Simulation summary

Formula, Space group, System, Theory, Result
LaAl(310), "Cmcm, No. 63", -, r²SCAN+rVV10, work function 3.34 eV
LiGaSi2Se6, Cc, (20-1) surface, DFT (r2SCAN), surface energy γ 0.27 J m⁻²